DFT results

PW91 gives a (001)-oriented surface of low-temperature Ni3Sn2 (t_film = 8.2 Å) a work function φ of 4.44 eV.
rev-vdW-DF2 gives a (100)-oriented surface of tetragonal aluminum antimonide (I-4m2, No. 119) (t_film = 5.4 Å) a density of states within about 0.2 eV of the Fermi energy of 0.321 states/eV per atom.
HSE06@PBE gives a (100)-oriented surface of orthorhombic ordered Ge0.5Si0.5O2 (Cmmm, No. 65) (t_film = 9.2 Å) an E_vac − E_CBM of 4.98 eV.
DFT-r2SCAN gives rhombohedral Cs12O2Br5Cl3 (R32, No. 155) a formation energy per atom of -1.90 eV per atom.
r²SCAN+D3(BJ) gives the (11-20) surface of Sr2N (R-3m) (3.8 Å film) (remark: doubtful) a density of states within about 0.2 eV of the Fermi energy of 0.338 states/eV per atom.
DFT-PBEsol predicts that the (0001) surface of α-quartz SiO2 (P3121) (9.1 Å film) has an E_vac − E_CBM of 4.69 eV. Measurements on SiO2 (amorphous) find an electron affinity of 0.9 eV (298 K).
DFT-PBEsol gives the (010) surface of BiSbSe3 (Cc) (7.5 Å film) an ionization energy of 5.13 eV.
HSE06+D3(BJ) gives monoclinic Ba2LaTaO6 (C2/m, No. 12) a computed largest spacing between adjacent energy levels near the Fermi level of 5.130 eV and a computed HOMO-LUMO energy gap ΔEHL of 5.130 eV.
DFT-PBEsol predicts that monoclinic Fe3Pt2Pd3Ni4 (P2/m, No. 10) has a formation energy per atom of -0.10 eV per atom.
DFT-PBEsol predicts that a (001)-oriented surface of B1 scandium monosulfide (t_film = 10.3 Å) has a γ_surf of 0.65 J/m².
DFT-PBE gives a (010) film of HfZrSi2 (about 11 Å thick (on the ordered crystal's own axes), with Ta for the outermost Zr) a work function φ of 4.41 eV.
PBE+D3(BJ) gives a sheet of HfZr2Se6 (R-3) (4 layers) an E_vac − E_CBM of 5.23 eV.
DFT-PBEsol predicts that a (0001)-oriented surface of β-silicon nitride (t_film = 4.4 Å) has an ionization energy of 5.88 eV.
HSE03 gives trigonal Rb4IrCuC4 (P-3m1, No. 164) a computed band-gap energy of 1.09 eV.
DFT-PBE gives a (0001) slab of FeCo2 (around 12 Å thick, {111} surface in the parent cubic setting, substitutional Ir on the outermost Co sites) a magnetic moment per atom of 1.24 μB/atom.
DFT-PBEsol predicts that a neutral Ni vacancy (site 2 of 4) in FePtPd2Ni4 (Pmm2) (under -0.5% of biaxial strain in the (010) plane ({100} on the underlying tetragonal axes), 32-atom cell) has a mean radial displacement of the defect's first coordination shell (positive outward) of -0.009 Å and a largest displacement of a host atom of 0.047 Å.
GFN1-xTB (tight binding) gives carbon-site arsenic (As(C)) in rhombohedral Si7C (R3, No. 146) (1 in every 4 substituted) a density of states within about 0.4 eV of the Fermi energy of 0.232 states/eV per atom.
PET-OMat-S (machine-learned potential) predicts that lead-site gallium (Ga(Pb)) in tetragonal lead(II) oxide (1 in every 16 substituted) (remark: doubtful: it includes the strain energy of another functional's geometry) has a substitution energy E_sub of 0.35 eV.
DFT-r2SCAN predicts that HfNbTa4Si12 (I222) has a crystal density of 8.375 g/cc, an average nearest-neighbor distance ⟨dNN⟩ of 2.574 Å, a length of lattice vector a of 4.812 Å, a b of 8.315 Å, a cell length c of 13.21 Å and a mean interatomic distance between hafnium and its 10 nearest neighbouring atoms of 2.729 Å.
DFT-r2SCAN predicts that a (110)-oriented surface of tetragonal SrMgSe2 (P4/mmm, No. 123) (t_film = 5.9 Å) has a computed band-gap energy of 2.02 eV.
HSE03 predicts that a freestanding sheet of rhombohedral SnBiSbTe4 (R3m, No. 160) (1L nanosheet) (remark: doubtful) has an E_vac − E_CBM of 4.35 eV.
PET-OMAD-S (machine-learned potential) gives a (11-20)-oriented surface of trigonal ScInAlN3 (P3m1, No. 156) (t_film = 4.7 Å) a γ_surf of 2.37 J/m².
DFT-PBE gives cubic iron (Fm-3m, No. 225) (remark: doubtful) a density of states within about 0.2 eV of the Fermi energy of 1.605 states/eV per atom and an average Fermi velocity of 3.765 10⁵ m/s.
DFT-PBEsol predicts that a (11-20)-oriented surface of rhombohedral IrCoSi4 (R-3m, No. 166) (t_film = 7.7 Å) has a density of states within about 0.2 eV of the Fermi energy of 0.500 states/eV per atom.